Fe-Co compound FeCo7 [P4/mmm]; vdW-DF-C09; average DOS within approximately ±0.2 eV of the Fermi level: 1.153 states/eV per atom; spin polarization near E_F: -58.47 %; maximum spin magnetic moment on a single atom: 2.560 μ_B
TiPdZn2 [Fm-3m], +0.8% uniaxial strain along [110]; DFT (PBEsol); average DOS within approximately ±0.2 eV of the Fermi level: 0.508 states/eV per atom; average Fermi velocity: 3.101 10⁵ m/s; strain energy per atom: 0.277 meV per atom; uniaxial stress σ (positive in tension): 0.977 GPa